[DFT-PBEsol] NbZn7Se8 (P-4m2), far pair: shortest distance between the two Nb atoms = 5.667 Å
[DFT (r2SCAN)] Al8Nb (C2/m, No. 12), near configuration: shortest distance between the two Nb atoms = 3.310 Å